Computed values

amorphous InGaZnO4 (cooled at 3 K/ps), O atom (bonded to 2 In and 2 Zn; 3.70 Å from the defect) at an O vacancy holding one H (charge -1; as H on metal; the missing O was bonded to 3 In; nearest metals In at 1.6 Å, In at 2.1 Å, In at 2.2 Å, Ga at 2.9 Å and Ga at 3.5 Å)
functional: LAK on r2SCAN geometries
remark: such values missed their lab check; a learned potential made the glass; metals trap two of the electrons, and in HSE06 such forms are almost never as stable as charge +1
¹⁷O quadrupole coupling constant (C_Q): 2.61 MHz

ordered inverse spinel Zn2SnO4 [P4122], chlorine-for-oxygen substitution (ClO), on the 8d site with 3 Zn + 1 Sn neighbours at a mean 2.04 Å
functional: DD-RSH-CAM
remark: a further charge may be stable; this method missed its lab check
maximum stable charge state: 1 e
lowest stable charge state: 0.00 e

monoclinic HfO2, space group P21/c, doped with aluminum (12.5% of cation sites) and containing 3.12% compensating oxygen vacancies, clamped to the polar phase's (111) plane at -2% biaxial strain, in its own lowest orientation, one quasi-random Hf28Al4O62 cell
functional: DFT-PBEsol
remark: not checked against measurements
smallest of the three pseudocubic lattice parameters: 5.017 Å
intermediate-length cell edge in the pseudocubic setting: 5.085 Å
longest edge of the pseudocubic cell: 5.304 Å

hafnon (HfSiO4), pair made of an oxygen vacancy defect and a nitrogen-for-oxygen substitution (VO–NO), charge +1
functional: DFT-r2SCAN
Bader partial charge q on one silicon atom lying 4.6 Å from the defect center: 3.18 e
Bader partial charge q on one oxygen atom lying 5.4 Å from the defect center: -1.45 e
Bader partial charge q on one oxygen atom lying 5.7 Å from the defect center: -1.50 e